DFT results

a free-standing (11-20) film of 8 cation layers cut from hexagonal (P-3m1) La2O3, indexed on a 3.9 × 3.9 × 6.1 Å cell, with 4 H2O taken up on each face per 41 Å² cell by r2SCAN+rVV10 (remark: not checked against measurements; some molecules are loosely bound and turn easily; sensitive to the arrangement of H) → mean cation Bader charge Q_B in cation layer 1 from the higher-vacuum-level side 2.16 e, mean cation Bader charge Q_B in cation layer 2 from the higher-vacuum-level side 2.10 e, mean cation Bader charge Q_B in cation layer 3 from the higher-vacuum-level side 2.08 e, mean cation Bader charge Q_B in cation layer 4 from the higher-vacuum-level side 2.08 e, mean cation Bader charge Q_B in cation layer 5 from the higher-vacuum-level side 2.08 e, mean cation Bader charge Q_B in cation layer 6 from the higher-vacuum-level side 2.08 e
decomposition of surface-bound RhCl3 to surface-bound RhCl2 and Cl on Rh(111) with 9.9 coadsorbed CO per nm², slab cell with a surface area of 1.01 nm² by harmonic transition-state theory on rev-vdW-DF2 (remark: this method missed its lab check on clean surfaces' barriers; may be too fast, as any rise to the separated fragments isn't counted) → base-10 logarithm of the forward reaction rate constant in s⁻¹ at 200 °C 7.6, base-10 logarithm of the forward reaction rate constant in s⁻¹ at 300 °C 8.6, base-10 logarithm of the forward reaction rate constant in s⁻¹ at 400 °C 9.4, log10 of the unblocked reaction probability per gas-surface encounter at 300 °C (no blocking by the layer) 0.0
Mo (Im-3m), randomly placed Br atoms on Mo sites, 6.0 per 100 lattice sites by PBEsol → typical spacing from one bromine atom to the closest other bromine atom 3.32 Å, typical nearest-neighbor distance from Br to Mo 2.60 Å, typical spacing from one molybdenum atom to the closest other molybdenum atom 2.67 Å
zircon-type ZrSiO4, fluorine at the oxygen position, charge 0, spin 1/2, about Cs symmetry, nucleus: F with 1 Si at 1.65 Å and 1 Zr at 2.28 Å, part of the defect, 2.83 Å from the atom with the most spin by r2SCAN on HSE06 geometries (remark: this charge is never the stable one; in a test radical the isotropic part was over 25% off the all-electron value) → isotropic ¹⁹F hyperfine coupling constant 583 MHz, ¹⁹F dipolar hyperfine coupling T (A∥ = A_iso + 2T) 25.5 MHz
isolated slab with 6 metal-atom layers built from bulk antipolar Pbca ZrO2 in the (001) orientation, planes indexed using lattice constants 10.1, 5.3, 5.1 Å, surface oxygen replaced by NH, 2 on each face of the 53 Å² cell by r2SCAN on r2SCAN+rVV10 geometries (remark: not checked against measurements; the bare film is only metastable) → ΔE_rxn of the bare slab with NH3, evolving H2O, per O exchanged for NH (negative if exothermic) 1.157 eV
bare (101) surface of anatase TiO2, O atom (bonded to H and O; donating an H bond to O) of intact adsorbed H2O2, adsorbed at a surface density of 0.86 × 10¹⁴ per cm² by HSE06 ΔSCF on r2SCAN+rVV10 geometries (remark: less sure, as electrons probably drifted into a level that the hole pulls down) → E_B(O 1s) (adsorbate-free surface E_vac = 0, calibrated to one experimental line) 539.24 eV, oxygen 1s core-electron binding energy shift (ΔCEBE) from the same level in the substrate 3.60 eV
amorphous Ga2O3, O atom (bonded to 3 Ga; 1.94 Å from the defect) at an O vacancy (charge +2; the missing O was bonded to 3 Ga; nearest metals Ga at 1.9 Å, Ga at 2.1 Å, Ga at 2.4 Å, Ga at 3.5 Å and Ga at 3.5 Å) by LAK on r2SCAN geometries (remark: such values missed their lab check; a learned potential made the glass) → electric quadrupole coupling constant C_Q of the O-17 nucleus 5.53 MHz
fluorinated m-HfO2(-111) with 18.3 F/nm², top Hf atom (originally bonded to 6 F; already out on the surface, 6.3 Å from its lattice site) carrying 2 acac (the surface has 2 F fewer), rebuilt surface geometry, in-plane cell area 1.31 nm² by r2SCAN+rVV10 (remark: the surface has many rebuilt forms, and lower ones may exist; the surface is metastable, as it has a lower form) → atoms-in-molecules (AIM) Bader charge of Hf 2.81 e, net Bader charge of all ligands -1.10 e, Δz(Hf), outward positive -0.24 Å, d_min(Hf–surface) 2.13 Å, number of bonds still linking the Hf atom to the surface 3
oxygen-deficient ferroelectric o-phase Hf0.5Zr0.5O2 (Pca2_1), uncompensated, O-site vacancy fraction 3.12%, (001) layer biaxially strained by -2%, one Hf16Zr16O62 quasirandom cell, no configurational averaging by LDA (remark: not checked against measurements) → a lattice parameter 5.091 Å, b-axis lattice constant 4.898 Å, lattice constant c 5.070 Å
amorphous InGaO_x (In/Ga = 3/1), O atom (bonded to 3 In and 1 Ga; 3.27 Å from the defect) at an O vacancy (charge 0; the missing O was bonded to 4 In; nearest metals In at 1.7 Å, In at 2.2 Å, In at 2.4 Å, In at 2.8 Å and In at 3.3 Å) by r²SCAN (remark: such values missed their lab check; a learned potential made the glass; it may ionize in a larger cell) → electric quadrupole coupling constant C_Q of the O-17 nucleus -3.60 MHz, electric-field-gradient (EFG) asymmetry η 0.20
SiO2 on InGaZnO4 (both amorphous, model 2), O vacancy with 2 N in place of 2 O beside it (charge 0; 2.6 Å into the amorphous InGaZnO4 from the interface; nearest its centre are Ga at 1.0 Å, N at 1.1 Å and N at 2.0 Å) in a stack by PBEsol on HSE06 geometries (remark: atoms' shifts narrowly missed their lab check; one small model of the interface; includes a wider rearrangement of the stack; atoms move off their sites) → defect-induced initial-state O 1s CLS of a single atom at 4.7 Å from the centre of the defect 0.07 eV
moly disulfide (MoS2), S recoil, 2H polytype, coordination 3 to Mo, 150-atom box at 0 K, r2SCAN+rVV10-relaxed lattice, recoil direction about 3° from [0001], 47° away from a neighbour bond, impact parameter 0.2 Å relative to the S atom 3.1 Å ahead by r2SCAN molecular dynamics (remark: not checked against measurements) → threshold displacement energy for any permanent damage 31.1 eV, minimum recoil energy to create a vacancy–interstitial pair of either the recoiling atom or another atom 31.1 eV
amorphous GaZnO_x (Ga/Zn = 2/1), Zn atom (bonded to 4 O at 1.93 to 2.02 Å), defect-free, melt-quenched sample 6 by r²SCAN (remark: such values missed their lab check; a learned potential made the glass) → electric quadrupole interaction constant C_Q(⁶⁷Zn) 12.1 MHz, electric-field-gradient (EFG) asymmetry η 0.39
elemental ruthenium (Ru) (P63/mmc), (0001) cleavage through a layer of substitutional Au on Ru sites, gold sheet concentration 3.95/nm², equivalent to 1 in every 4 primitive planar cells, neutral supercell, split at an interlayer distance of 2.13 Å by PBEsol on rescaled r2SCAN geometries (remark: not checked against measurements) → rigid ΔW_sep per Au atom (doped minus pure crystal) -1.58 eV, ideal cleavage strength (rigid separation, estimated at the opening where the r2SCAN stress peaks) 36.8 GPa, relative change in peak traction compared with the pure crystal, estimated at the r2SCAN peak opening -12.6 %
α-quartz SiO2 (P3221), P on O's site by HSE06 (remark: the carriers may be the host's own; a charge may not be stable; the host's gap may be too narrow; not checked against measurements) → transition level ε(+4/+3) measured from the VBM 0.72 eV, transition level ε(+4/+3) measured down from the CBM 7.10 eV
pre-reaction complex of the gas-phase oxidative addition PtCl2(CO) + HF → PtHCl2F(CO), multiplicity = 1 by PW6B95-D3(BJ)//ωB97X-D3(BJ) (remark: not checked against measurements) → enthalpy relative to the separated reactants at 298 K -69.3 kJ mol⁻¹